Computed values

formula, case, theory, Einstein wavenumber ν̃_E in the stiffest direction with the remaining atoms held fixed [cm-1], second-highest vibrational wavenumber from the single-atom partial Hessian (all other atoms frozen) [cm-1], lowest principal Einstein frequency of the atom with the rest of the lattice held fixed [cm-1]
4H-SiC, "boron substitutional on silicon adjacent to an oxygen substitutional on carbon, 4H polytype, charge +1, Cs symmetry, atom: the defect's O, with 3 Si as neighbours", r²SCAN, 508, 496, 398